Calculated properties

LDA run on KBiSn2O6 (Amm2) finished: electron effective mass = 0.30 m_0
r2SCAN+rVV10 run on Ag₂SiO₃ (Cmcm) (remark: doubtful: it relaxed to a cell whose proportions differ from the given one's by over 8%) finished: electron effective mass = 0.69 m_0
r2SCAN+D3(BJ)-ATM+SOC run on cubic AlLaO₃, +3% uniaxial strain along [110], other dimensions held finished: electron effective mass = 0.55 m_0
r2SCAN run on Ba₂LaTaO₆ (R3̄), +3% biaxial strain in the (0001) plane finished: electron effective mass = 0.75 m_0
PBE run on CuGaAsCl (I2₁2₁2₁) (remark: doubtful: the gap is so narrow that the bands may be inverted) finished: electron effective mass = 0.08 m_0
r2SCAN run on SrCaO2 (R-3m), +2.4% uniaxial strain along [0001], other dimensions held finished: electron effective mass = 0.55 m_0
PBE run on InSe, two-dimensional crystal, +1% uniaxial strain along a shortest lattice vector finished: electron effective mass = 0.38 m_0
PBE+D3(BJ) run on AlSb, +0.5% uniaxial strain along [111] (remark: doubtful: the k-points may have missed a band edge, or a crossing of bands) finished: electron effective mass = 0.34 m_0; vs lab value: unstrained AlSb (zincblende, F-43m): electron mass 0.39 m_e (X minimum)
r2SCAN run on In2GaAl2P5 (R3m) (remark: doubtful) finished: electron effective mass = 0.17 m_0
PBE run on AlB₃P₄ (P4̄3m), +4.5% uniaxial strain along [111] finished: electron effective mass = 0.37 m_0
r2SCAN+rVV10 run on Sn₂S₃Se, two-dimensional crystal finished: electron effective mass = 0.36 m_0
r2SCAN+rVV10 run on Sr₂HfPbO₆ (Fm3̄m) finished: electron effective mass = 0.34 m_0
PBEsol run on GaAl₅P₂Sb₄ (Cm), +1.5% uniaxial strain along [010] finished: electron effective mass = 0.26 m_0
GFN1-xTB (tight binding) run on GeSi₅N₈ (Pm), +3% biaxial strain in the (001) plane finished: electron effective mass = 1.04 m_0
revPBE+D3(BJ) run on Sr2BN2Br (R-3m), -3% biaxial strain in the (0001) plane, other dimensions held finished: electron effective mass = 0.40 m_0
LDA run on SnGe3SSe3 (Pm) finished: electron effective mass = 0.32 m_0
PBE run on t-ZrO₂, -3% biaxial strain in the (100) plane finished: electron effective mass = 0.77 m_0
LDA run on cubic TlBr (Pm3̄m), on the lattice of TlI finished: electron effective mass = 0.20 m_0; vs lab value: unstrained TlBr (CsCl structure, Pm-3m): electron mass 0.525 m_e (polaron mass, R point)
PBE run on Hf₃GeO₈ (P4̄3m) finished: electron effective mass = 1.45 m_0
PBE run on Al₄P₃As (P4̄m2), +2.25% biaxial strain in the (001) plane finished: electron effective mass = 0.35 m_0
r2SCAN run on MgCl2, sheet finished: electron effective mass = 0.40 m_0
optB88-vdW run on GaAl7As4Sb4 (Cm), +1.5% biaxial strain in the (100) plane finished: electron effective mass = 0.10 m_0
PBEsol run on Cs₂AgCuO₂ (C2/m) (remark: doubtful) finished: electron effective mass = 1.06 m_0
PBEsol run on InAlO₃ (R32), +1.6% biaxial strain in the (11-20) plane, other dimensions held finished: electron effective mass = 0.25 m_0
r2SCAN run on RbSn₂As₃O₁₂ (R3̄) finished: electron effective mass = 0.41 m_0
PBE run on Cd₂InAl₃O₈ (Cm) finished: electron effective mass = 0.28 m_0
r2SCAN run on Mg₃ZnSe₄ (R3̄m) finished: electron effective mass = 0.28 m_0
PBEsol run on TlGaTeSe (P4/mbm) finished: electron effective mass = 0.40 m_0
r2SCAN run on HfTiN₂O (Cm), +3.38% shear strain between [100] and [010] (remark: doubtful: the cells may differ in a second way, such as a distortion that only some of them made, so their differences needn't come from the stated change) finished: electron effective mass = 2.21 m_0
PBEsol+U+SOC run on SnZnSeTe (P3m1) finished: electron effective mass = 0.32 m_0
PBE+U run on SnO2 (C2221) finished: electron effective mass = 0.76 m_0; vs lab value: SnO2 (P42/mnm): electron mass 0.3 m_e (density-of-states)
GFN1-xTB (tight binding) run on willemite-II Si3N4 (I-43d), +3% uniaxial strain along [001], other dimensions held finished: electron effective mass = 0.77 m_0; vs lab value: Si3N4 (amorphous): electron mass 0.5 m_e (film, approximate value)